At the r2SCAN, harmonic level, D8m Mo5Si3 shows a r2SCAN-calculated lowest optical vibrational frequency at Γ (minus sign for imaginary modes) of 141 cm^-1, a max. phonon frequency at q = 0 (r2SCAN, without NAC) of 483 cm^-1, a min. cell-doubling phonon freq. (r2SCAN, imaginary as negative) of 84 cm^-1, a max. imag. phonon freq. (r2SCAN, listed as negative, 0 if none) of 0 cm^-1, a phonon cutoff frequency from r2SCAN of 483 cm^-1 and a mode-averaged phonon frequency ω_avg from the r2SCAN meta-GGA of 246 cm^-1.
At the r2SCAN, harmonic level, Ge2SiSr2 in C2/m shows a r2SCAN-calculated lowest optical vibrational frequency at Γ (minus sign for imaginary modes) of 79 cm^-1, a max. phonon frequency at q = 0 (r2SCAN, without NAC) of 436 cm^-1, a min. cell-doubling phonon freq. (r2SCAN, imaginary as negative) of 34 cm^-1, a max. imag. phonon freq. (r2SCAN, listed as negative, 0 if none) of 0 cm^-1, a phonon cutoff frequency from r2SCAN of 446 cm^-1 and a mode-averaged phonon frequency ω_avg from the r2SCAN meta-GGA of 151 cm^-1.